Simulation summary

TaReB (301) surface (Pmma) by r2SCAN meta-GGA -> specific surface energy 3.66 J/m2
Cs2CuNbTe4 (Pca21) by r2SCAN meta-GGA -> net magnetic moment μ 0.00 μ_B/atom
Sr5La19Bi3S29 (P1) by r²SCAN with the gap of HSE06, with independent particles -> film refractive index at 248 nm 2.70
Ta6O (C2/c) by r2SCAN meta-GGA -> bulk elastic modulus 227 GPa
ordered Sn3As3.5P0.5 (C2), temperature: 900, bands: hse06, carriers: holes, doping: 19 by phonons at Γ and the response to a field (r²SCAN+rVV10) -> relative permittivity εr (static, AMSET input) 17.1, effective PO phonon energy ħω_PO 26 meV
KTl5O3 (P31m) by r2SCAN meta-GGA -> net magnetic moment μ 0.00 μ_B/atom
AgPt3O6 (Cmmm) by r2SCAN meta-GGA -> mass per unit volume 11.21 g cm⁻³, E_hull (compound itself excluded from the hull) -18 meV atom⁻¹, energy of cohesion 4.28 eV atom⁻¹, DOS(EF) 0.23 per eV per atom
SrCaVMoO6 (Pc) by r2SCAN meta-GGA -> mean atomic volume 11.7 Å3/atom
PtAu4 (001) surface (I4/mmm) by r2SCAN meta-GGA -> WF 5.08 eV
Ba2CdTaO6 (Fm-3m) by r²SCAN+rVV10, from the Fermi surface -> ⟨ωp⟩ 3.03 eV
Mg2ZnN2 (Ibca) by r²SCAN with the gap of HSE06, with independent particles -> film extinction coefficient at 193 nm 1.41, film refractive index at 193 nm 2.35
Mo2Zn3Ga (P63/mmc), (10-12) surface by r2SCAN meta-GGA -> specific surface energy 1.87 J/m2
Mg5Al6O14 (P2/m), temperature: 300 by r2SCAN meta-GGA -> phonon thermal conductivity κph in the direction where it is highest, from the Boltzmann equation with r2SCAN at 300 K 20.15 W/(m K), mean κ_lat at 300 K with no phonon–isotope scattering (r2SCAN phonon BTE) 13.18 W/(m K), 4-phonon to total scattering rate ratio for heat-carrying modes (phonon BTE, r2SCAN, 300 K) 6.1 %, phonon MFP at 50% of cumulative κL at 300 K from the Boltzmann transport equation with r2SCAN 30.5 nm, κ_lat along the a axis at 300 K from the phonon Boltzmann equation in r2SCAN 9.64 W/(m K), BTE-calculated b-direction phonon thermal conductivity κph at 300 K in r2SCAN 20.15 W/(m K)
HfCuSi2 (P4/nmm), start: r²SCAN by G0W0 from r²SCAN -> inelastic lifetime τ of 2 eV electrons in the G0W0 approximation 14.4 fs, mean free path for inelastic scattering of 2 eV electrons at the G0W0 level 7.8 nm, G0W0 hole lifetime at 2 eV 8.2 fs, inelastic mean free path (IMFP) of 2 eV holes from G₀W₀ 4.1 nm, mean free path for inelastic scattering of 5 eV electrons at the G0W0 level 1.5 nm
ScInSe2 (R-3m) by HSE06 hybrid DFT -> theoretical minimum direct band gap 1.52 eV
NaMgAlAs2 (P2/m), temperature: 300 by r2SCAN meta-GGA -> phonon thermal conductivity κph in the direction where it is highest, from the Boltzmann equation with r2SCAN at 300 K 4.75 W/(m K), mean κ_lat at 300 K with no phonon–isotope scattering (r2SCAN phonon BTE) 3.20 W/(m K), 4-phonon to total scattering rate ratio for heat-carrying modes (phonon BTE, r2SCAN, 300 K) 17.7 %, phonon MFP at 50% of cumulative κL at 300 K from the Boltzmann transport equation with r2SCAN 17.9 nm, κ_lat along the a axis at 300 K from the phonon Boltzmann equation in r2SCAN 3.56 W/(m K), BTE-calculated b-direction phonon thermal conductivity κph at 300 K in r2SCAN 4.75 W/(m K)